First-principles data

- diamond cubic Si, pair made of a silicon self-interstitial and a substitutional antimony impurity (Si(i)–Sb(Si)), charge 0, spin 1/2, about Cs symmetry, nucleus: Sb with 2 Si at 2.45 to 2.47 Å, part of the defect and with the most spin: DD-PBE0 on HSE06 geometries C_Q(¹²¹Sb) -316 MHz, atomic spin population (Voronoi partitioning) 0.372 electrons